Computed values

According to r²SCAN, Na2TlNbO4 [I-42m] (+1% biaxial strain in the (110) plane) has a cell volume per atom of 17 Å3/atom.